Simulation summary

KSm2NiO5 (Pnma) by r²SCAN+U (remark: 4f moments left out; the magnetic order is undecided) → max. atomic moment 0.95 Bohr magnetons, μ_0M 0.09 T, energy of the lowest non-ferromagnetic order relative to the ferromagnetic state 0.0 meV per magnetic atom